Simulation summary

Task: estimate the PBEsol result for the band of the bend of OH bonded to Si (mixed with the bend of OH bonded to Ge; the highest in wavenumber of 3 such; one mode per cell) at the reacting site before the step Ge-O-H* + Hf(NMe2)4 → Ge-O-Hf(NMe2)3* + HNMe2 (earlier: GeCl4 binds at O-H and loses Cl as HCl, then H2O replaces the grafted group's Cl with OH, releasing HCl (three times)) on α-cristobalite SiO2(101) surface with 4.9 single silanol groups per nm² (1.6 nm² per periodic cell) (remark: not checked against measurements).
Answer: per-cell infrared absorption intensity for light polarized normal to the surface 5.6 km/mol